First-principles data

Q: What does hybrid DFT (HSE06) give for the aluminum-hydrogen pair (Al(Ti)–H(i)) in tetragonal SrTiO3 [I4/mcm] (charge +1, spin 1/2, about C1 symmetry, nucleus: Ti with 6 O at 1.84 to 2.17 Å, 2.17 Å from the atom with the most spin) (remark: some of the distortion may be the host's own)?
A: The principal value of A(⁴⁷Ti) with the smallest magnitude is 0.30 MHz, the intermediate-magnitude principal value of the ⁴⁷Ti hyperfine tensor is 1.14 MHz, the largest-magnitude principal value of the ⁴⁷Ti hyperfine tensor is 1.35 MHz and the core spin-polarisation contribution to the ⁴⁷Ti Fermi contact term is -0.44 MHz.